First-principles data

| Formula | Symmetry | Case | Theory | Remark | Result |
|---|---|---|---|---|---|
| GeO2 glass | - | reaction Ge-O + HBr → Ge-Br + H-O of one molecule with one Ge-O bond, before reaction, molecule adjacent to a single bond of length 1.74 Å selected for low TS energy, target Ge bound to 4 O, departing O bound to 2 Ge with a bond angle of 131° | r2SCAN+rVV10 | a learned potential made the glass | Bader charge on Ge at the site of attack 2.49 e; net atomic charge of the leaving O from Bader analysis -1.26 e; Bader charge q of the Br from the incoming molecule -0.15 e; partial charge (Bader) on the transferred H 0.20 e |
| e + Y(OAc)3 → OAc + Y(OAc)2+ + 2e (dissociative ionization, gas phase) | - | - | PBE0-D3(BJ)//ωB97X-D3(BJ) | not checked against measurements | thermodynamic energy threshold E_thr at 0 K 11.06 eV |
| initially bare WO3(001) (monoclinic phase), 1.8 O/nm² exchanged, 2 Cl in for every O out | - | reaction O(surface) + 2 HCl(g) → 2 Cl(surface) + H2O(g), in-plane supercell area: 1.08 nm2 | r2SCAN+rVV10 | not checked against measurements | mean differential reaction energy over the range from zero to this coverage -0.64 eV; average reaction energy from 0.9 per nm² to this coverage -0.85 eV |
| In2O3 in the amorphous phase | - | In atom (neighbours O at 2.02, 2.05, 2.06 and 2.10 Å; nearest metal In at 3.20 Å; 2.22 Å from the defect) at an O vacancy (charge +2; the missing O was bonded to 3 In; nearest metals In at 2.2 Å, In at 2.4 Å, In at 2.6 Å, In at 3.0 Å and In at 3.4 Å) | r2SCAN | such values missed their lab check, which had only other elements; a learned potential made the glass | indium-115 quadrupolar coupling C_Q -206 MHz; asymmetry ηQ of the quadrupole coupling tensor 0.78 |
| bixbyite Y2O3 | - | manganese interstitial defect, lowest-energy state along the hop path | HSE06 | a rival form or path lies close; the supercell may bias an open shell's anisotropy; not checked against measurements | lowest of the three principal elastic dipole components, charge +2, Fermi level pinned to the VBM (positive = lattice dilation) 9.4 eV; intermediate principal double-force moment of the defect (elastic dipole, positive = expansive), charge +2, Fermi level at the top of the valence band 11.3 eV; largest principal elastic dipole component, q = +2, Fermi level referenced to and set at the VBM (positive sign for lattice dilation) 13.7 eV |
| a-SiO2-coated MoS2 monolayer | - | Mo atom (bonded to 5 S at 2.35 to 2.39 Å; 2.4 Å from the defect's centre; 3.0 Å into the monolayer MoS2 from the other interface) at an S vacancy (charge -1; spin moment 1 μB; 1.5 Å into the monolayer MoS2 from the interface) in a stack | PBEsol ΔSCF on HSE06+D3(BJ) geometries | atoms' shifts narrowly missed their lab check; one small model of the interface; includes a wider rearrangement of the stack; atoms move off their sites | initial-state part of the Mo 3d shift (relative to the mean line inside the monolayer MoS2 without the defect) -0.65 eV; final-state (screening) part of the Mo 3d shift (relative to the mean line inside the monolayer MoS2 without the defect) -0.10 eV |
| a layer of atomic O on the ferromagnetic Ni(111) surface | - | 4.2 O atoms/nm² | BEEF-vdW on rescaled rev-vdW-DF2 geometries | the same calculation in rev-vdW-DF2 missed its lab check on pure metals | average O adsorption energy referenced to gaseous H2O less H2, negative if exothermic 0.17 eV |
| tetragonal GaAlSb2 | P-4m2, no. 115 | substitutional tin on the gallium site, alloy with an ordered atomic arrangement | DD-RSH-CAM + a hydrogenic model with r2SCAN's band mass | spin-orbit coupling matters here, and is left out; not converged with the cell's size; this method missed its lab check | E(0/+) - E_VBM 1.15 eV; donor ionization energy (0/+) 0.01 eV |